Simulation summary

rhombohedral Ti2CGe [R-3m], C_i^{×} defect, 28-atom cell, from the pure elements
functional: DFT (r2SCAN)
ΔEf: 1.4 eV

monoclinic Cu4Zn8Sn [C2/m], Cu_Zn^{×} defect (10-fold site), 26-atom cell, from the pure elements
functional: r2SCAN+D3(BJ)
ΔEf: 0.0 eV

trigonal MnRh3Ga2 [P-3m1], Mn_Rh^{×} defect (next to 6 Ga and 2 Mn), 36-atom cell, from the pure elements
functional: SevenNet-l3i5 (machine-learned potential)
ΔEf: 0.7 eV

tetragonal Ta2WAl [P4/mmm], Ta_W^{×} defect, 32-atom cell, from the pure elements
functional: hybrid DFT (HSE06)
remark: doubtful: it includes the strain energy of another functional's geometry
ΔEf: 0.0 eV

cubic ZnSn2 [Fm-3m], V_Sn^{×} defect, 24-atom cell, Sn-rich
functional: DFT (r2SCAN)
remark: doubtful
ΔEf: 0.5 eV

orthorhombic BaCo2Ga3 [Cmcm], Ga_Co^{×} defect, 24-atom cell, from the pure elements
functional: hybrid DFT (HSE06)
remark: doubtful: it includes the strain energy of another functional's geometry
ΔEf: -0.7 eV

tetragonal Pt5AlSn [P4/mmm], Al_Sn^{×} defect, 28-atom cell, from the pure elements
functional: TM
remark: doubtful: it includes the strain energy of another functional's geometry
ΔEf: -0.4 eV

Zn3S2Se [I-4m2], neutral S-on-Se antisite, 30-atom cell, from the pure elements
functional: DFT (LDA)
remark: doubtful: it includes the strain energy of another functional's geometry
ΔEf: -0.4 eV

orthorhombic WMoIrRh [Pmmm], V_Ir^{×} defect, 32-atom cell, from the pure elements
functional: DFT (LDA)
remark: doubtful: it includes the strain energy of another functional's geometry
ΔEf: 4.5 eV

TiGaAl [I41/amd], neutral Ti-on-Ga antisite, 24-atom cell, from the pure elements
functional: r2SCAN+D3(BJ)
ΔEf: 0.5 eV

hexagonal MgGdIn [P-62m], V_In^{×} defect (next to 3 Gd and 6 Mg), 27-atom cell, from the pure elements
functional: DFT (r2SCAN)
remark: doubtful: it includes the strain energy of another functional's geometry
ΔEf: 2.2 eV

hexagonal ScNi7 [P-6m2], V_Ni^{×} defect (site 2 of 3), 24-atom cell, Sc-rich
functional: hybrid DFT (HSE06)
remark: doubtful: it includes the strain energy of another functional's geometry
ΔEf: 0.6 eV

tetragonal In2SnTe [I-42d], In_Sn^{×} defect, 32-atom cell, from the pure elements
functional: PET-OMat-S (machine-learned potential)
ΔEf: 0.5 eV

monoclinic MnAt2 [C2/m], Mn_i^{×} defect, 36-atom cell, Mn-rich
functional: DFT (r2SCAN)
remark: doubtful: it includes the strain energy of another functional's geometry
ΔEf: 2.5 eV

tetragonal ordered In0.4Al0.6P [I-4m2], In_Al^{×} defect (site 2 of 2), 30-atom cell, from the pure elements
functional: rev-vdW-DF2
ΔEf: 0.9 eV

hexagonal MoTiTe4 [P-6m2], Te_Ti^{×} defect, 24-atom cell, from the pure elements
functional: MACE-MPA-0 (machine-learned potential)
remark: doubtful: it includes the strain energy of another functional's geometry
ΔEf: 3.1 eV

tetragonal ordered Mg0.25Cd0.75Te [I-42m], V_Cd^{×} defect (site 2 of 2), 32-atom cell, from the pure elements
functional: r2SCAN+rVV10
remark: doubtful: it includes the strain energy of another functional's geometry
ΔEf: 3.1 eV

orthorhombic K2CuPbN6O12 [Fmmm], V_N^{×} defect, 44-atom cell, from the pure elements
functional: DFT-PBEsol
ΔEf: 1.4 eV

triclinic In7P4Sb3 [P1], Sb_P^{×} defect (site 4 of 4), 28-atom cell, from the pure elements
functional: DFT (r2SCAN)
ΔEf: 0.3 eV

tetragonal Mn3Fe3PtNi [P4mm], Fe_Ni^{×} defect, 32-atom cell, from the pure elements
functional: PET-OMat-S (machine-learned potential)
ΔEf: 0.1 eV

Sr2PdCu4Sb3 [P-4m2], neutral Pd-on-Cu antisite (site 2 of 3), 30-atom cell, from the pure elements
functional: DFT-PBEsol
ΔEf: -0.7 eV

orthorhombic W2Mo [Cmmm], V_Mo^{×} defect, 24-atom cell, W-rich
functional: PET-OMAD-S (machine-learned potential)
ΔEf: 3.4 eV

cubic LaAuCu4 [F-43m], Cu_Au^{×} defect, 24-atom cell, from the pure elements
functional: LAK
remark: doubtful: it includes the strain energy of another functional's geometry
ΔEf: 0.8 eV

Sr2RuRhGe2 [P-4m2], neutral Sr vacancy, 24-atom cell, from the pure elements
functional: DFT (r2SCAN)
ΔEf: 1.9 eV

cubic K3TeH [Pm-3m], V_K^{×} defect, 40-atom cell, from the pure elements
functional: DFT-PBEsol
remark: doubtful
ΔEf: 2.4 eV

As2OS2 [P1], neutral As interstitial, 30-atom cell, from the pure elements
functional: DFT (LDA)
remark: doubtful: it includes the strain energy of another functional's geometry
ΔEf: 1.1 eV

orthorhombic TaNbWSi6 [Fmm2], W_Si^{×} defect (next to 1 Nb, 5 Si, 3 Ta and 1 W), 27-atom cell, from the pure elements
functional: DFT (r2SCAN)
ΔEf: 2.8 eV

rhombohedral MgZn6O7 [R3m], H_i^{×} defect, 42-atom cell, from the pure elements
functional: SevenNet-l3i5 (machine-learned potential)
ΔEf: 0.9 eV

In4Ga2Te3Se3 [P3m1], neutral Se vacancy (site 1 of 3), 36-atom cell, from the pure elements
functional: r2SCAN-L
remark: doubtful: it includes the strain energy of another functional's geometry
ΔEf: 2.6 eV

trigonal HfPt4Se9Te [P3m1], V_Pt^{×} defect (site 2 of 4), 45-atom cell, from the pure elements
functional: r2SCAN+D3(BJ)-ATM
remark: doubtful: it includes the strain energy of another functional's geometry
ΔEf: 3.4 eV

orthorhombic ZnCrAlS4 [Imma], Cr_Al^{×} defect, 28-atom cell, from the pure elements
functional: hybrid DFT (HSE06)
remark: doubtful: it includes the strain energy of another functional's geometry
ΔEf: 0.4 eV

rhombohedral BaCoSe2O8 [R-3], V_O^{×} defect (4-fold site), 36-atom cell, from the pure elements
functional: DFT (r2SCAN)
ΔEf: 1.4 eV